Simulation summary

intergranular O in hcp Ru (Σ7 (0001) twist boundary), interstitial dopant, areal concentration 2.26×10¹⁸ m⁻² by DFT (r2SCAN) (remark: the solute changed the boundary's structure) => min. O-Ru interatomic distance, d$_{min}$ 2.08 Å, Q$_{Bader}$ of solute O -1.03 e, GB expansion along the plane normal, referenced to the clean GB 0.11 Å